With PBEsol, we obtain for a neutral Sr vacancy (8-fold site) in Sr2As (I4/mmm) (30-atom cell) (remark: doubtful) a total spin moment per cell of 0.177 μB and a largest local magnetic moment (spin contribution) of 0.007 μB.
With PBEsol, we obtain for a Na substitutional on Sr (Na_Sr) in SrY2O4 (#63) (16.7% Na doping) a total spin moment per cell of 0.976 μB and a largest local magnetic moment (spin contribution) of 0.091 μB.
With r2SCAN-L, we obtain for S substituting for F in CsHgFCl2 (P21/m) (1 in 6) a total spin moment per cell of 1.003 μB and a largest local magnetic moment (spin contribution) of 0.486 μB.
Calculations on a neutral Sr antisite on the Ba site (Sr_Ba) in BaSrCoWO6 (#216) (40-atom supercell) with HSE06 (remark: not the ground state) yield a total spin moment per cell of 12 μB and a largest local magnetic moment (spin contribution) of 2.734 μB.
Calculations on a neutral Li self-interstitial (Li_i) in CsLiMnTe2 (#119) (45-atom supercell) with AM05 (remark: not the ground state) yield a total spin moment per cell of 44 μB and a largest local magnetic moment (spin contribution) of 4.550 μB.
Calculations on a neutral In-site vacancy (V_In) (site 2 of 2) in KYIn2Cl6 (#146) (30-atom supercell) with r2SCAN yield a total spin moment per cell of 1 μB and a largest local magnetic moment (spin contribution) of 0.400 μB.
With r2SCAN+D4, we obtain for a Cu substitutional on Cd (Cu_Cd) (site 4 of 4) in Cd2HgS3 (#8) (substituted fraction x = 1/12) (remark: doubtful: the moment doesn't fit the electron count, so bands are partly filled on this k-mesh) a total spin moment per cell of 0.710 μB and a largest local magnetic moment (spin contribution) of 0.262 μB.
Calculations on Cl substituting for S (site 7 of 8) in TiSn3S8 (P3m1) (1 in 24) with rVV10 (remark: doubtful: the moment doesn't fit the electron count, so bands are partly filled on this k-mesh) yield a total spin moment per cell of 0.546 μB and a largest local magnetic moment (spin contribution) of 0.060 μB.